According to PET-OMat-S (machine-learned potential), TiHf2B6 (P6/mmm) has a frequency of the lowest Γ-point optical mode (negative values denote imaginary frequencies) of 186.4 cm^-1.
At the HSE06 level, WPt2 (Immm) (-1.5% uniaxial strain along [100]) shows a frequency of the lowest Γ-point optical mode (negative values denote imaginary frequencies) of 113.8 cm^-1.
According to PET-OMAD-S (machine-learned potential), BaYIn2 (P4/mmm) has a frequency of the lowest Γ-point optical mode (negative values denote imaginary frequencies) of 64.84 cm^-1.
According to PBEsol, Nowotny–Juza lithium zinc nitride (ε_[111] = -0.5%, uniaxial) has a frequency of the lowest Γ-point optical mode (negative values denote imaginary frequencies) of 339.6 cm^-1, a lattice thermal conductivity at room temperature, averaged over x, y and z of 15.43 W/mK, a κ_ph(300 K) perpendicular to the c axis of 15.20 W/mK, a c-axis component of the lattice thermal conductivity tensor at room temperature of 15.89 W/mK and a direction-averaged lattice contribution to the thermal conductivity at room temperature with every element isotopically pure of 18.31 W/mK.